[optB88-vdW//rev-vdW-DF2] decomposition of adsorbed RhCl(CO) to adsorbed RhCl and adsorbed CO on Rh(111) with 4.0 preadsorbed I atoms per nm², 1.01 nm² cell (remark: the same calculation in rev-vdW-DF2 missed its lab check on clean surfaces' barriers; the barrier may be too high, as the path starts above the reactants' lowest state; the saddle has no imaginary mode on a rigid slab): activation barrier from the adsorbed reactant = 0.72 eV, reverse activation barrier from the separately adsorbed products = 0.50 eV, energy of the transition state less that on the clean surface, both relative to the gas = 0.44 eV
[RPBE//rev-vdW-DF2] reaction SiH4* → SiH3* + H* on Si-terminated tetragonal MoSi2(112) precovered with 4.0 N(CH3)2 per nm², 1.24 nm² cell (remark: the saddle has no imaginary mode on a rigid slab; the reactant is unbound in this method, so this means little): activation barrier from the adsorbed reactant = 1.51 eV
[r2SCAN+rVV10//rev-vdW-DF2] SiHF2* dissociation to SiHF* and F* on NiSi(010) with mixed Ni/Si termination (indexed with b < a < c) (remark: the same calculation in rev-vdW-DF2 missed its lab check): activation barrier from the adsorbed reactant = 0.12 eV
[r2SCAN+rVV10//rev-vdW-DF2] CHCHCHCC* → CHCHCH* + C2* on Si-terminated CoSi2(111) with 16.1 preadsorbed Si atoms/nm², 1.12 nm² cell (remark: the same calculation in rev-vdW-DF2 missed its lab check on clean surfaces' barriers; the surface itself rearranges): activation barrier from the adsorbed reactant = 1.78 eV, energy of the transition state less that on the clean surface, both relative to the gas = 1.22 eV